Computed values

[r2SCAN+rVV10] MgNiIr(100) surface (space group Imma): surface energy per unit area = 2.20 J/m^2
[r2SCAN+rVV10] Ba3Lu4O9(01-12) surface (space group R32) (remark: perhaps lowered by a distortion): surface energy per unit area = 1.11 J/m^2
[r2SCAN+rVV10] Ca3Bi2O (space group Cmcm), (130) surface: surface energy per unit area = 0.70 J/m^2
[r2SCAN meta-GGA] CaCu4P2 (space group P42/mnm), (111) surface: surface energy per unit area = 1.04 J/m^2
[r2SCAN meta-GGA] Na2Nd2PtO6(001) surface (space group C2): surface energy per unit area = 1.21 J/m^2
[r2SCAN+rVV10] ZnTiN2 (space group Pna21), (100) surface: surface energy per unit area = 1.94 J/m^2
[r2SCAN meta-GGA] Na2TlGdCl6(01-12) surface (space group R-3): surface energy per unit area = 0.20 J/m^2
[r2SCAN meta-GGA] CuZnGaTe3 (space group Cm), (100) surface (remark: may be polar): surface energy per unit area = 0.41 J/m^2
[r2SCAN meta-GGA] SmZn (space group Pm-3m), (211) surface (remark: perhaps lowered by a distortion): surface energy per unit area = 1.12 J/m^2
[r2SCAN+rVV10] TiMoTc (space group Cmcm), (031) surface: surface energy per unit area = 3.50 J/m^2
[r2SCAN meta-GGA] LiNi3Ga4(01-15) surface (space group R-3m), without spin polarization: surface energy per unit area = 1.11 J/m^2
[DFT (PBEsol)] Y2GaSn(111) surface (space group P2_1/m): surface energy per unit area = 1.09 J/m^2
[r2SCAN+rVV10] Cu2ZnSnTe2Se2 (space group C2), (13-1) surface: surface energy per unit area = 0.53 J/m^2
[r2SCAN+rVV10] PrRhI(0001) surface (space group P-3m1): surface energy per unit area = 0.12 J/m^2
[r2SCAN meta-GGA] C14 Laves phase ZrRu2(10-10) surface: surface energy per unit area = 2.64 J/m^2
[r2SCAN+rVV10] In2Te (space group P-3m1), (01-11) surface: surface energy per unit area = 0.38 J/m^2
[r2SCAN meta-GGA] Ir3Zn(101) surface (space group Imm2): surface energy per unit area = 2.24 J/m^2
[r2SCAN+rVV10] RbCuTe2(113) surface (space group P4/nmm): surface energy per unit area = 0.39 J/m^2
[r2SCAN meta-GGA] yttrium carbodiimide(01-12) surface (space group R-3c): surface energy per unit area = 0.54 J/m^2
[r2SCAN meta-GGA] Cu10Sb3 (space group P63/m), (10-10) surface: surface energy per unit area = 0.66 J/m^2
[r2SCAN+rVV10] ordered In0.75Ga0.25Bi(311) surface (space group P-43m): surface energy per unit area = 0.49 J/m^2
[r2SCAN meta-GGA] TmPt3Si2(110) surface (space group Imma): surface energy per unit area = 1.10 J/m^2
[r2SCAN+rVV10] SrGa5(11-20) surface (space group P6/mmm): surface energy per unit area = 0.67 J/m^2
[r2SCAN meta-GGA] Ru5Ir(11-20) surface (space group P-62m): surface energy per unit area = 3.20 J/m^2
[r2SCAN meta-GGA] ZnSn2O5(100) surface (space group Cmcm): surface energy per unit area = 0.95 J/m^2
[r2SCAN meta-GGA] Cu2SnSe2S(110) surface (space group Cc): surface energy per unit area = 0.37 J/m^2
[r2SCAN+rVV10] Ba3Sr4O7(010) surface (space group Immm): surface energy per unit area = 0.63 J/m^2
[r2SCAN meta-GGA] NdPt3Al2(10-11) surface (space group P6/mmm): surface energy per unit area = 1.63 J/m^2
[r2SCAN meta-GGA] Hf5Al3C(10-11) surface (space group P6_3/mcm): surface energy per unit area = 2.14 J/m^2
[r2SCAN+rVV10] Si2BAs(01-15) surface (space group R3m) (remark: may be polar): surface energy per unit area = 1.51 J/m^2
[r2SCAN meta-GGA] Fe6Ga2Al(001) surface (space group C2/m): surface energy per unit area = 1.71 J/m^2
[r2SCAN+rVV10] ZrAu(110) surface (space group P4/mmm): surface energy per unit area = 1.69 J/m^2